Calculated properties

| compound | case | method | remark | minimum Mo(molecule)–O(inhibitor) distance [Å] | net charge of the adsorbed molecule by Bader charge analysis [e] |
|---|---|---|---|---|---|
| amorphous SiO2 with 4.1 OH per nm² | MoO2Cl2 adsorbed on a full inhibitor layer of benzoic acid (bound by PhCOOH + OH* → C7H5O2* + H2O; 3.4 per nm²), less one molecule per cell,, 1.45 nm² cell | r2SCAN+rVV10 | one patch of a glass that a learned potential made; the slab has a lower form | 2.33 | -0.05 |